## Cd5HgS5Se (P31m), neutral Cd vacancy (next to 4 S), 36-atom cell
r²SCAN results
remark: doubtful: the moment doesn't fit the electron count, so bands are partly filled on this k-mesh
net spin magnetisation per cell: 1.25 Bohr magnetons
maximum spin magnetic moment on a single atom: 0.168 Bohr magnetons

## lanthanum yttrium oxide (P3m1), substitutional Ti impurity at the Y site (Ti_Y), under -1.2% of biaxial strain in the (0001) plane, 16.7% Ti
PBE results
unit cell dimension a: 3.766 Å
unit cell dimension c: 6.127 Å
average distance from the dopant site to its 4 nearest neighbors: 1.928 Å
change in average atomic volume: -0.021 %

## H4 K2 Pd1 (I4/mmm), neutral missing H atom (V_H) (2-fold site), 35-atom cell, from the pure elements
PBEsol results
defect formation energy: 0.40 eV

## Cs2 Ni1 O2 (I4/mmm), substitutional Pt impurity at the Ni site (Pt_Ni), 1 in 5
PBEsol results
net spin magnetisation per cell: 6.001 Bohr magnetons
maximum spin magnetic moment on a single atom: 1.180 Bohr magnetons

## Ga1 In1 O3 (R-3), neutral missing In atom (V_In), 40-atom cell
r²SCAN results
net spin magnetisation per cell: 3 Bohr magnetons
maximum spin magnetic moment on a single atom: 0.631 Bohr magnetons

## Al1 Ba1 Si1(11-20) surface (P-6m2), 8.6 Å film
PBEsol results
average DOS within approximately ±0.2 eV of the Fermi level: 0.607 states/eV per atom

## ordered CrAs0.5Sb0.5 (Pmn21)
PET-OMat-S (machine-learned potential) results
lowest q = 0 optical phonon frequency ν_opt (minus sign if imaginary): 57.31 cm⁻¹

## N3 Nb1 Ti2(001) surface (Immm), 9.1 Å film
r²SCAN results
work function Φ: 3.36 eV

## Al1 Cu1 Ni1 (Cm)
PBE results
formation energy: -0.27 eV per atom

## hexagonal gadolinium chloride(0001) surface, 8.1 Å film
PBE results
surface energy γ: 0.26 J m⁻²

## Co2 Ga3 Ir1 (P4/mmm)
PBEsol results
total magnetic moment per atom: 0.10 Bohr magnetons per atom

## Ge1 Pt3 Si1 (Cmcm)
PW91 results
remark: doubtful: it includes the strain energy of another functional's geometry
formation energy: -0.53 eV per atom

## ordered Sc0.8In0.2N (R-3m), neutral missing N atom (V_N) (site 1 of 3), 30-atom cell, from the pure elements
r²SCAN+rVV10 results
remark: doubtful: it includes the strain energy of another functional's geometry
defect formation energy: 4.34 eV

## O4 Ti1 V1(010) surface (Cmmm), 13.2 Å film
PBE results
surface energy γ: 0.22 J m⁻²

## S1 Sn1 Te1 (Pm), nanosheet, 2 layers
PBE+D3(BJ) results
energy of cleavage: 0.37 J m⁻²

## ordered In0.5Al0.5As0.5Sb0.5 (Pm)
r²SCAN results
K0: 56 GPa